Simulation summary

formula, symmetry, system, method, remark, result
4H-carborundum, -, "pair made of a C-on-Si antisite defect and an O dopant on a C site (C_{Si}–O_{C}), in its lowest form at each charge", DD-r²SCAN, not checked against measurements, "V_rel (q = 0) -7.8 Å^3; slope of the defect formation energy versus biaxial strain in the (001) plane (tensile positive) for charge state 0 129 meV/%; strain derivative of the defect formation energy for uniaxial stress along [100] (tensile strain positive), charge state 0, minimum over defect orientations -14 meV/%; highest slope of formation energy vs. tensile strain among defect orientations, uniaxial stress along [100], charge 0 182 meV/%"
diamond (carbon), -, "pair made of a substitutional Ge atom and a substitutional O atom (Ge_{C}–O_{C}), in its lowest form at each charge", r2SCAN, -, "relaxation volume in charge state +1 with the Fermi level at the valence band maximum 13.1 Å^3; relaxation volume in charge state +1 with the Fermi level at the conduction band minimum 14.0 Å^3; min. slope of formation energy vs. (001) biaxial tensile strain across orientational variants of the defect, q = +1, EF = VBM -714 meV/%; upper bound over defect orientations of the formation energy change per unit tensile biaxial strain in the (001) plane, charge +1, Fermi level at VBM -555 meV/%; lowest slope of formation energy vs. tensile strain among defect orientations, uniaxial stress along [110], charge +1, Fermi level at the valence band maximum -455 meV/%; formation energy change per unit tensile strain under [110] uniaxial stress, highest value over orientations, q = +1, EF at the valence band maximum -249 meV/%"
beta-gallium oxide, -, "technetium substituting for gallium, ground-state configuration in each charge state", HSE06, not checked against measurements, V_rel (q = 0) 4.6 Å^3
wurtzite gallium mononitride, P63mc, "Fe at an interstitial site (Fe_{i}), in its lowest form at each charge", HSE06, not checked against measurements, "relaxation volume in charge state +3 with the Fermi level at the valence band maximum 15.1 Å^3; relaxation volume in charge state +3 with the Fermi level at the conduction band minimum 33.4 Å^3; change in formation energy per unit tensile biaxial strain in the (001) plane for charge state +3 with the Fermi level at the valence band maximum -366 meV/%; slope of defect formation energy vs. tensile strain, uniaxial stress along [100], charge +3, Fermi level at the valence band edge -124 meV/%"